DFT results

Compound; System; Method; Remark; E(pre-reaction complex) − E(surface) − E(gas-phase reactant) [eV]; Reaction energy with reactants and products at infinite separation [eV]; Final-state energy with the by-product desorbed, referenced to the isolated reactants (best site found) [eV]; Relative energy of the adsorbed product state before desorption (separated reactants = 0) [eV]; Energy required to desorb the gaseous product [eV]
α-cristobalite SiO2(101) with a single-silanol density of 4.9 nm⁻²; "reaction Sn-O-H* + LaCp3 → Sn-O-La(C5H5)2* + CpH (next cycle's ligand exchange; following O-H* + SnCl4 → O-SnCl3* + HCl and then O-SnCl3* + H2O → O-SnCl2(OH)* + HCl and then O-SnCl2(OH)* + H2O → O-SnCl(OH)2* + HCl and then O-SnCl(OH)2* + H2O → O-Sn(OH)3* + HCl; the grafted Sn is bonded to one O and one OH of the surface), slab area 1.63 nm² per cell"; rev-vdW-DF2//r2SCAN+rVV10; "not checked against measurements; the starting surface has a lower form"; -1.39; -0.16; -0.74; -1.17; 1.00